Computed values

| crystal | space group | functional | DOS at the Fermi level [per eV per atom] |
|---|---|---|---|
| Pd3Au2Ga | Cmmm, #65 | r²SCAN | 0.25 |
| La3Cu4Zn4 | Immm, #71 | r²SCAN | 0.61 |
| CoPdZn2 | P4/mmm, #123 | r²SCAN | 0.29 |
| La8P3OSe4 | R-3m, #166 | r²SCAN+rVV10 | 0.38 |
| ScPd7Sb2 | I4/mmm | r²SCAN | 0.28 |
| PdAu6 | P4/mmm, #123 | r²SCAN | 0.28 |
| SrPd3Be2 | P6/mmm, #191 | r²SCAN | 0.29 |
| CaLaPd5Ga2 | P4/mmm, #123 | r²SCAN | 0.31 |
| Ti2Sn | I4/mmm | r²SCAN | 0.73 |
| Y11Rh4Ga9 | Cmmm, #65 | r²SCAN | 0.48 |
| CuAuZn | I4mm | r²SCAN | 0.26 |
| MgHg | Pm-3m, #221 | r²SCAN | 0.31 |